Simulation summary

Calculations on the etch step *OH + *OH → *O + H2O(g) (H2O forming from OH and a neighbouring OH; once the site has reacted with 2 HF) on clean anatase TiO₂(001) (1.28 nm² slab cell) with r2SCAN+rVV10 (remark: the reference surface relaxed to a lower form; the saddle covers only a later part of the step; the surface is metastable, as it has a lower form) yield a transition-state Bader charge of the reacting H atom of 0.66 e.